When CH3C(CH2)CH3 on Si-terminated tetragonal MoSi2(112) is calculated with detailed balance with unit sticking on rev-vdW-DF2 (remark: this method missed its lab check on binding energies), the log10 of the rate constant for desorption in s⁻¹ at 200 °C is 6.0, the log10 of the rate constant for desorption in s⁻¹ at 300 °C is 8.1 and the log10 of the rate constant for desorption in s⁻¹ at 400 °C is 9.5.
We ran detailed balance with unit sticking on optB88-vdW//rev-vdW-DF2 on Cu(dmap)2 adsorbed on Al-terminated θ-CuAl2(001) (dmap: 1-dimethylamino-2-propoxide) (remark: the same calculation in rev-vdW-DF2 missed its lab check on binding energies) and found that its log10 of the rate constant for desorption in s⁻¹ at 200 °C is -31.5, its log10 of the rate constant for desorption in s⁻¹ at 300 °C is -22.7 and its log10 of the rate constant for desorption in s⁻¹ at 400 °C is -16.6.
We ran detailed balance with unit sticking on RPBE//rev-vdW-DF2 on Al(CH3)2I* on Cu(111) (remark: the same calculation in rev-vdW-DF2 missed its lab check on binding energies) and found that its log10 of the rate constant for desorption in s⁻¹ at 200 °C is 12.5, its log10 of the rate constant for desorption in s⁻¹ at 300 °C is 13.2 and its log10 of the rate constant for desorption in s⁻¹ at 400 °C is 13.7.
We ran detailed balance with unit sticking on rev-vdW-DF2 on surface-bound SiCl2F2 on silicon-terminated NiSi2(111) (remark: this method missed its lab check on binding energies) and found that its log10 of the rate constant for desorption in s⁻¹ at 200 °C is 13.2, its log10 of the rate constant for desorption in s⁻¹ at 300 °C is 13.6 and its log10 of the rate constant for desorption in s⁻¹ at 400 °C is 13.9.
When cyclo[C(CH3)CH2CH2CH2CH] adsorbed on Sc/Si-terminated ScSi(010) (axes c < a < b) is calculated with detailed balance with unit sticking on r2SCAN+rVV10//rev-vdW-DF2 (remark: the same calculation in rev-vdW-DF2 missed its lab check on binding energies; the program warned about an electronic state), the log10 of the rate constant for desorption in s⁻¹ at 200 °C is 7.6, the log10 of the rate constant for desorption in s⁻¹ at 300 °C is 9.2 and the log10 of the rate constant for desorption in s⁻¹ at 400 °C is 10.2.
We ran detailed balance with unit sticking on r2SCAN+rVV10//rev-vdW-DF2 on SiH4* on Mo(110) (remark: the same calculation in rev-vdW-DF2 missed its lab check on binding energies; some starts fell apart, so it may be short-lived) and found that its log10 of the rate constant for desorption in s⁻¹ at 200 °C is -13.8, its log10 of the rate constant for desorption in s⁻¹ at 300 °C is -8.7 and its log10 of the rate constant for desorption in s⁻¹ at 400 °C is -5.1.
We ran detailed balance with unit sticking on RPBE//rev-vdW-DF2 on AlH2(Me-amd)* on Rh(111) (Me-amd: N,N'-dimethylacetamidinate) (remark: the same calculation in rev-vdW-DF2 missed its lab check on binding energies; a bond is so stretched that an adsorbate may be little more than its pieces; some starts fell apart, so it may be short-lived) and found that its log10 of the rate constant for desorption in s⁻¹ at 200 °C is -10.4, its log10 of the rate constant for desorption in s⁻¹ at 300 °C is -5.7 and its log10 of the rate constant for desorption in s⁻¹ at 400 °C is -2.4.
We ran detailed balance with unit sticking on r2SCAN+rVV10//rev-vdW-DF2 on Al(CH3)3 on Al/Sc-terminated Al3Sc(111) (remark: the same calculation in rev-vdW-DF2 missed its lab check on binding energies) and found that its log10 of the rate constant for desorption in s⁻¹ at 200 °C is 5.9, its log10 of the rate constant for desorption in s⁻¹ at 300 °C is 7.9 and its log10 of the rate constant for desorption in s⁻¹ at 400 °C is 9.3.
When cyclo-CH2CH2CH2CH2CHCH_ads at the Ru(10-11) surface is calculated with detailed balance with unit sticking on optB88-vdW//rev-vdW-DF2 (remark: the same calculation in rev-vdW-DF2 missed its lab check on binding energies), the log10 of the rate constant for desorption in s⁻¹ at 200 °C is -0.1, the log10 of the rate constant for desorption in s⁻¹ at 300 °C is 2.9 and the log10 of the rate constant for desorption in s⁻¹ at 400 °C is 5.0.
When H2 adsorbed on Si-terminated IrSi(011) (axes b < a < c) is calculated with detailed balance with unit sticking on r2SCAN+rVV10//rev-vdW-DF2 (remark: the same calculation in rev-vdW-DF2 missed its lab check on binding energies), the log10 of the rate constant for desorption in s⁻¹ at 200 °C is 11.6, the log10 of the rate constant for desorption in s⁻¹ at 300 °C is 11.6 and the log10 of the rate constant for desorption in s⁻¹ at 400 °C is 11.5.
We ran detailed balance with unit sticking on rev-vdW-DF2 on CO adsorbed on Ru/Si-terminated CsCl-type RuSi(110) (remark: this method missed its lab check on binding energies) and found that its log10 of the rate constant for desorption in s⁻¹ at 200 °C is -2.3, its log10 of the rate constant for desorption in s⁻¹ at 300 °C is 0.8 and its log10 of the rate constant for desorption in s⁻¹ at 400 °C is 3.0.
When SiHF3 adsorbed on Si-terminated TiSi2(111) (Strukturbericht C54) is calculated with detailed balance with unit sticking on r2SCAN+rVV10//rev-vdW-DF2 (remark: the same calculation in rev-vdW-DF2 missed its lab check on binding energies; a pose with a barely broken bond is lower; some starts fell apart, so it may be short-lived), the log10 of the rate constant for desorption in s⁻¹ at 200 °C is 13.4, the log10 of the rate constant for desorption in s⁻¹ at 300 °C is 13.6 and the log10 of the rate constant for desorption in s⁻¹ at 400 °C is 13.7.
When Al(C2H5)2Cp adsorbed on Al/Ir-terminated IrAl(110) is calculated with detailed balance with unit sticking on r2SCAN+rVV10//rev-vdW-DF2 (remark: the same calculation in rev-vdW-DF2 missed its lab check on binding energies), the log10 of the rate constant for desorption in s⁻¹ at 200 °C is -19.5, the log10 of the rate constant for desorption in s⁻¹ at 300 °C is -12.4 and the log10 of the rate constant for desorption in s⁻¹ at 400 °C is -7.4.
We ran detailed balance with unit sticking on optB88-vdW//rev-vdW-DF2 on AlBr3 adsorbed on Al-terminated γ-TiAl(110) (remark: the same calculation in rev-vdW-DF2 missed its lab check on binding energies) and found that its log10 of the rate constant for desorption in s⁻¹ at 200 °C is -4.8, its log10 of the rate constant for desorption in s⁻¹ at 300 °C is -1.1 and its log10 of the rate constant for desorption in s⁻¹ at 400 °C is 1.4.
When surface-bound CH3CN on silicon-terminated CoSi2(111) is calculated with detailed balance with unit sticking on rev-vdW-DF2 (remark: this method missed its lab check on binding energies), the log10 of the rate constant for desorption in s⁻¹ at 200 °C is 4.6, the log10 of the rate constant for desorption in s⁻¹ at 300 °C is 6.8 and the log10 of the rate constant for desorption in s⁻¹ at 400 °C is 8.3.
When SiClF3 adsorption on Ni-terminated δ-Ni2Si(100), axes ordered b < a < c is calculated with detailed balance with unit sticking on r2SCAN+rVV10//rev-vdW-DF2 (remark: the same calculation in rev-vdW-DF2 missed its lab check on binding energies), the log10 of the rate constant for desorption in s⁻¹ at 200 °C is 9.5, the log10 of the rate constant for desorption in s⁻¹ at 300 °C is 10.6 and the log10 of the rate constant for desorption in s⁻¹ at 400 °C is 11.2.
When CH2CHI* on Ir(111) is calculated with detailed balance with unit sticking on r2SCAN+rVV10//rev-vdW-DF2 (remark: the same calculation in rev-vdW-DF2 missed its lab check on binding energies; some starts fell apart, so it may be short-lived), the log10 of the rate constant for desorption in s⁻¹ at 200 °C is -5.3, the log10 of the rate constant for desorption in s⁻¹ at 300 °C is -1.3 and the log10 of the rate constant for desorption in s⁻¹ at 400 °C is 1.5.
When surface-bound AlCl3 on aluminum-terminated Al3Ta(110) is calculated with detailed balance with unit sticking on r2SCAN+rVV10//rev-vdW-DF2 (remark: the same calculation in rev-vdW-DF2 missed its lab check on binding energies), the log10 of the rate constant for desorption in s⁻¹ at 200 °C is -8.6, the log10 of the rate constant for desorption in s⁻¹ at 300 °C is -4.3 and the log10 of the rate constant for desorption in s⁻¹ at 400 °C is -1.3.
We ran detailed balance with unit sticking on optB88-vdW//rev-vdW-DF2 on NiCp(NO) adsorbed on Ni/Si-terminated NiSi(010) (axes b < a < c) (remark: the same calculation in rev-vdW-DF2 missed its lab check on binding energies) and found that its log10 of the rate constant for desorption in s⁻¹ at 200 °C is -13.3, its log10 of the rate constant for desorption in s⁻¹ at 300 °C is -8.0 and its log10 of the rate constant for desorption in s⁻¹ at 400 °C is -4.3.
We ran detailed balance with unit sticking on r2SCAN+rVV10//rev-vdW-DF2 on CH3CH2OH* on W(110) (remark: the same calculation in rev-vdW-DF2 missed its lab check on binding energies) and found that its log10 of the rate constant for desorption in s⁻¹ at 200 °C is 4.9, its log10 of the rate constant for desorption in s⁻¹ at 300 °C is 6.8 and its log10 of the rate constant for desorption in s⁻¹ at 400 °C is 8.1.
When TaCp(CO)4 adsorbed on Si-terminated TaSi2(10-12) is calculated with detailed balance with unit sticking on optB88-vdW//rev-vdW-DF2 (remark: the same calculation in rev-vdW-DF2 missed its lab check on binding energies; the surface itself rearranges), the log10 of the rate constant for desorption in s⁻¹ at 200 °C is 7.3, the log10 of the rate constant for desorption in s⁻¹ at 300 °C is 9.5 and the log10 of the rate constant for desorption in s⁻¹ at 400 °C is 11.0.
We ran detailed balance with unit sticking on optB88-vdW//rev-vdW-DF2 on RuF3 adsorbed on Al-terminated RuAl(100) (remark: the same calculation in rev-vdW-DF2 missed its lab check on binding energies; some starts fell apart, so it may be short-lived) and found that its log10 of the rate constant for desorption in s⁻¹ at 200 °C is -51.0, its log10 of the rate constant for desorption in s⁻¹ at 300 °C is -38.8 and its log10 of the rate constant for desorption in s⁻¹ at 400 °C is -30.3.
When the SiH2I2 adsorbate on the Si termination of HfSi(210) (axis convention b < c < a) is calculated with detailed balance with unit sticking on r2SCAN+rVV10//rev-vdW-DF2 (remark: the same calculation in rev-vdW-DF2 missed its lab check on binding energies; some starts fell apart, so it may be short-lived), the log10 of the rate constant for desorption in s⁻¹ at 200 °C is -5.2, the log10 of the rate constant for desorption in s⁻¹ at 300 °C is -1.3 and the log10 of the rate constant for desorption in s⁻¹ at 400 °C is 1.4.
When CH3CH2CH3 adsorbed on Ni(111) is calculated with detailed balance with unit sticking on r2SCAN+rVV10//rev-vdW-DF2 (remark: the same calculation in rev-vdW-DF2 missed its lab check on binding energies), the log10 of the rate constant for desorption in s⁻¹ at 200 °C is 10.7, the log10 of the rate constant for desorption in s⁻¹ at 300 °C is 11.4 and the log10 of the rate constant for desorption in s⁻¹ at 400 °C is 11.8.
We ran detailed balance with unit sticking on optB88-vdW//rev-vdW-DF2 on surface-bound HCN on silicon-terminated Mo5Si3(110) (remark: the same calculation in rev-vdW-DF2 missed its lab check on binding energies) and found that its log10 of the rate constant for desorption in s⁻¹ at 200 °C is 0.8, its log10 of the rate constant for desorption in s⁻¹ at 300 °C is 3.6 and its log10 of the rate constant for desorption in s⁻¹ at 400 °C is 5.5.
When ZnCl2* on Co(0001) is calculated with detailed balance with unit sticking on r2SCAN+rVV10//rev-vdW-DF2 (remark: the same calculation in rev-vdW-DF2 missed its lab check on binding energies; some starts fell apart, so it may be short-lived), the log10 of the rate constant for desorption in s⁻¹ at 200 °C is -3.3, the log10 of the rate constant for desorption in s⁻¹ at 300 °C is -0.2 and the log10 of the rate constant for desorption in s⁻¹ at 400 °C is 2.0.
When HN(CH3)2 adsorbed on the N-terminated (10-11) surface of ε-TaN is calculated with detailed balance with unit sticking on rev-vdW-DF2 (remark: this method missed its lab check on binding energies), the log10 of the rate constant for desorption in s⁻¹ at 200 °C is -2.6, the log10 of the rate constant for desorption in s⁻¹ at 300 °C is 0.8 and the log10 of the rate constant for desorption in s⁻¹ at 400 °C is 3.1.
We ran detailed balance with unit sticking on RPBE//rev-vdW-DF2 on C2H2 on Hf/N-terminated HfN(100) (remark: the same calculation in rev-vdW-DF2 missed its lab check on binding energies; the program warned about an electronic state) and found that its log10 of the rate constant for desorption in s⁻¹ at 200 °C is 1.3, its log10 of the rate constant for desorption in s⁻¹ at 300 °C is 3.9 and its log10 of the rate constant for desorption in s⁻¹ at 400 °C is 5.7.
When Al(CH3CH(CH2)CH3)F2/CoAl(110) (Al/Co-terminated) is calculated with detailed balance with unit sticking on optB88-vdW//rev-vdW-DF2 (remark: the same calculation in rev-vdW-DF2 missed its lab check on binding energies), the log10 of the rate constant for desorption in s⁻¹ at 200 °C is -2.7, the log10 of the rate constant for desorption in s⁻¹ at 300 °C is 0.9 and the log10 of the rate constant for desorption in s⁻¹ at 400 °C is 3.5.
When Al(N(CH3)2)F2 adsorbed on Al-terminated Al3Ti(110) is calculated with detailed balance with unit sticking on optB88-vdW//rev-vdW-DF2 (remark: the same calculation in rev-vdW-DF2 missed its lab check on binding energies), the log10 of the rate constant for desorption in s⁻¹ at 200 °C is -7.9, the log10 of the rate constant for desorption in s⁻¹ at 300 °C is -3.4 and the log10 of the rate constant for desorption in s⁻¹ at 400 °C is -0.2.
When the CH4 adsorbate on the mixed molybdenum/nitrogen termination of beta-Mo2N(001) is calculated with detailed balance with unit sticking on r2SCAN+rVV10//rev-vdW-DF2 (remark: the same calculation in rev-vdW-DF2 missed its lab check on binding energies), the log10 of the rate constant for desorption in s⁻¹ at 200 °C is 10.6, the log10 of the rate constant for desorption in s⁻¹ at 300 °C is 11.0 and the log10 of the rate constant for desorption in s⁻¹ at 400 °C is 11.2.